Formula; Case; Method; Remark; Result
MoH2Cp2 adsorbed on Mo(110) precovered with 6.8 O per nm²; periodic surface cell of 1.75 square nanometres; rev-vdW-DF2; -; "shortest bond from adsorbate Mo to surface Mo 2.60 Å; smallest bond length between C of the adsorbate and Mo of the surface 2.23 Å; smallest bond length between H of the adsorbate and Mo of the surface 1.92 Å; r_max(C–C), adsorbate-internal bonds 1.51 Å; largest Mo-C bond length inside the adsorbate 2.40 Å; largest Mo-H bond length inside the adsorbate 1.91 Å"
Mo((CH3)3CN)2(HN(CH3)2)(N(CH3)2)(NH2) adsorbed on Mo/N-terminated β-Mo2N(001); -; rev-vdW-DF2; some starts fell apart, so it may be short-lived; "shortest bond from adsorbate Mo to surface Mo 2.79 Å; smallest bond length between N of the adsorbate and Mo of the surface 2.04 Å; r_max(C–C), adsorbate-internal bonds 1.56 Å; largest Mo-N bond length inside the adsorbate 2.57 Å; largest C-N bond length inside the adsorbate 1.49 Å"